Simulation summary

Compound  Symmetry  Case  Functional  Remark  Result
Bi2Cs2CuK3  R3m  -  DFT-r2SCAN  -  V/N 41 Å^3/atom
(100) Mo6TaTi2 surface  C2/m  7.7 Å film  vdW-DF2  -  work function Φ 4.2 eV
(11-20) GeLa2Ni3 surface  P-6m2  8.2 Å film  DFT-PBEsol  -  work function Φ 3.6 eV
C8Nb2Sc2TiZr3  C2/m  -  HSE12s+SOC  -  calculated band-gap energy 0.0 eV
(101) CuY3Zn2 surface  P4/mmm  9.9 Å film  DFT-r2SCAN  -  mean NN distance 2.920 Å; slab thickness d between the centres of the outermost atoms 9.060 Å; smallest interatomic separation 2.783 Å
GaInP2  R-3m  neutral indium vacancy (VIn), 32-atom cell, from the pure elements  r2SCAN+D3(BJ)  -  E_form 2.7 eV
AgC4N3  Cm  Co substituting for Ag, 1 in 4  r2SCAN+D3(BJ)  -  calculated widest band gap in the vicinity of the Fermi level 1.552 eV; calculated HOMO-LUMO gap 1.552 eV
As5Sb3Sc6Y2  Imm2  -  DFT-PBEsol  -  formation energy referenced to the Cmmm phases of YSc3Sb4 and YSc3As4 56.70 meV per atom
(110) RhRu4Sc5 surface  P4/mmm  4.5 Å film  DFT-PBEsol  -  work function Φ 3.7 eV
Bi2NiPt  P-3m1  -  vdW-DF-C09  -  min. optical phonon freq. at Γ (imag. as negative) 83.48 cm^-1
sodium nitride  Pm-3m  -  DFT-PBEsol  -  density of states within about 0.4 eV of the Fermi energy 0.686 states/eV per atom
(100) HfO6ScTa surface  P42nm  9.6 Å film  DFT-HSE06  -  surface energy σ 1.2 J/m²
CNbRu  P4/nmm  -  DFT-PBEsol  -  compression modulus 294 GPa
SrBe2N2  I4/mcm  (101) surface, 8.9 Å film  SevenNet-0 (machine-learned potential)  -  surface energy σ 0.8 J/m²
Cs3H2F  P-3m1  neutral Li interstitial, 24-atom cell  DFT-r2SCAN  -  largest displacement of a host atom 0.740 Å
(010) La2OS2 surface  Cmc21  22.9 Å film  DFT (LDA)  doubtful: it includes the strain energy of another functional's geometry  surface energy σ 0.9 J/m²
Zr6MoAg  C2/m  -  vdW-DF-cx  -  density of states within about 0.4 eV of the Fermi energy 1.102 states/eV per atom
CsAuSe2S  C2/c  -  sX-LDA  -  calculated band-gap energy 2.1 eV
CuInSiTe4  I-4  Zn substituting for In, 1 in 5  r2SCAN+SOC  doubtful: it includes the strain energy of another functional's geometry  energy of substitution 0.3 eV
Ge3HfO8  C2/m  substitutional silicon impurity at the germanium site (SiGe) (site 2 of 2), 1 in 9  DFT-PBEsol  -  energy of substitution -2.9 eV
Ge3Mn4Si  R3  -  DFT-PBEsol  -  ρ_calc 7.965 g/cm3; mean NN distance 2.327 Å; mean nearest-neighbour (NN) distance of silicon for a coordination number of 13 2.632 Å; mean nearest-neighbour (NN) distance of germanium for a coordination number of 13 2.644 Å
(110) Cs2Te3 surface  Cmc21  13.7 Å film  DFT-r2SCAN  -  VBM depth below vacuum 4.1 eV
(010) Br3K2Tl surface  Immm  6.5 Å film  TASK  doubtful  calculated smallest direct gap 6.000 eV
Ir2NbTiY  I-4m2  substitutional platinum impurity at the iridium site (PtIr), 1 in 10  DFT-PBEsol  -  density of states within about 0.4 eV of the Fermi energy 0.674 states/eV per atom